{"compound": "GaAlCd2Y2", "space_group": "Amm2, No. 38", "method": "PET-OMat-S (machine-learned potential)", "mixing enthalpy with respect to P63/mmc YCdAl and P63/mmc YCdGa [meV per atom]": 0.170}